## InTe in Pm-3m, at 6 GPa
DFT (r2SCAN) results
lattice constant a: 3.722 Å
density: 7.805 g/cm³
mean distance to the nearest neighbour: 3.224 Å
shortest distance from Te to its first shell of neighbours: 3.224 Å
longest distance from Te to its first shell of neighbours: 3.224 Å
change in volume: -10.45 %
experiment: InTe (tetragonal, I4/mcm) at ambient pressure: density 6.29 g/cm³